First-principles data

product complex (PC) for the ligand exchange WF6(g) + BH3(g) → WHF5(g) + BH2F(g), in the singlet electronic state by ωB97M-V//ωB97X-D3(BJ) (remark: not checked against measurements) → enthalpy relative to the separated reactants at 298 K -25.9 kJ mol⁻¹
Ruddlesden-Popper form of Ca3Sn2O7, zero applied stress by r²SCAN+rVV10 (remark: not checked against measurements) → energy relative to 2 perovskite CaSnO3 + 1 rock-salt CaO 164.1 meV per formula unit